crystal  functional  field for an electron ionization rate of 10⁴ cm⁻¹ [MV/cm]
2e15 cm-3 doped 2H-GaN of thickness 25 µm  PBE bands corrected to HSE06 with PBE electron-phonon scattering, in an energy-diffusion equation  3.66